Within TASK, interstitial H near SiO2-covered polar faces of Al0.25Ga0.75N (SiO2/Al0.25Ga0.75N(000-1) (N face) interface 2, 2.6 Å into the Al0.25Ga0.75N, 1 N bonded at q = +1, 3 Al bonded at q = -1) (remark: one site in one model; a metastable level in HSE06; the H stays a proton, with its electrons on the stack's own atoms; the same calculation in HSE06 missed its lab check) is found to have an ε(+1/0) − E_VBM, Al0.25Ga0.75N of 3.53 eV.
O at the site of a nitrogen dangling bond with two Si neighbours and one Ga neighbour, near a Si3N4–polar Al0.25Ga0.75N interface (amorphous Si3N4 on Al0.25Ga0.75N(0001) (metal polarity), interface 1, 1.4 Å into the Si3N4) was studied in HSE (remark: one site in one model; a metastable level; its depth differs with its charge; this method missed its lab check), where its ε(-1/-2) − E_VBM, Al0.25Ga0.75N equals 3.51 eV.